Calculated properties

Formula	Space group	Method	Remark	Result
MoCu2Ni	P4/mmm	HSE	doubtful: a missing or small moment may come from starting with too little spin, or none	density of states within about 0.2 eV of the Fermi level 0.750 states/eV per atom; mean Fermi velocity 4.140 10⁵ m/s; elastic constant C11 250.7 GPa; elastic constant C12 240.0 GPa; elastic constant C13 107.3 GPa; elastic constant C33 255.7 GPa
AuInSn	No. 216	LDA (VWN)	-	density of states within about 0.2 eV of the Fermi level 0.360 states/eV per atom; mean Fermi velocity 10.56 10⁵ m/s
ZrAuAl2	No. 123	MS-PBEl	-	density of states within about 0.2 eV of the Fermi level 0.387 states/eV per atom; mean Fermi velocity 6.355 10⁵ m/s
ScCu4Ga	No. 65	GGA-PBEsol	-	density of states within about 0.2 eV of the Fermi level 0.519 states/eV per atom; shear modulus (Hill average) 58.98 GPa; Young's modulus (Hill average) 153.9 GPa; Drude plasma energy (mean over directions) 5.842 eV; resistivity times mean free path, ρλ (mean over directions) 9.150 10⁻¹⁶ Ω m²; Poisson's ratio (Hill average) 0.305
InAl3N3Sb	Pm	SCAN	-	density of states within about 0.2 eV of the Fermi level 0.176 states/eV per atom
Sc4IrAu	No. 123	r²SCAN	-	density of states within about 0.2 eV of the Fermi level 1.333 states/eV per atom
MnRhPtIn	F-43m	GGA-PBEsol	-	density of states within about 0.2 eV of the Fermi level 0.578 states/eV per atom; mean Fermi velocity 4.473 10⁵ m/s; spin polarisation near the Fermi level -22.03 %; largest spin moment on one atom 3.861 μB
SrAg3Ga2	No. 191	DFT-LDA	-	density of states within about 0.2 eV of the Fermi level 0.476 states/eV per atom